Calculated properties

Calculations on the CdHg₄SSe₄ (010) surface (space group Imm2) (8.6 Å slab) with HSE12s yield an ionization potential of 6.01 eV.
Calculations on the (100) surface of SiSn (space group C2) (3.8 Å film, hydrogen-capped) with HSE06 yield an ionization potential of 6.24 eV.
With HSE06@PBE, we obtain for the (001) surface of alpha-CsReO4 (space group I41/amd) (7.3 Å film) an ionization potential of 8.42 eV.
With PBEsol, we obtain for the cubic zinc peroxide (110) surface (8.6 Å slab) an ionization potential of 5.41 eV.
With TM, we obtain for the Cd₂CuP₂O₈ (001) surface (space group P1̄) (19.5 Å slab) an ionization potential of 6.37 eV.
With r2SCAN+D3(BJ), we obtain for a sheet of BiSbTe3 (space group Pmn21) (2 layers) an ionization potential of 4.97 eV.
Calculations on the (010) surface of ScNbO4 (space group C2/c) (15.7 Å film) with r2SCAN (remark: doubtful: the cells may differ in a second way, such as a distortion that only some of them made, so their differences needn't come from the stated change) yield an ionization potential of 7.16 eV.
With HSE06, we obtain for a (010)-oriented film of LaPTe (film thickness ~8 Å, plane indexed on the ordered lattice) an ionization potential of 4.54 eV.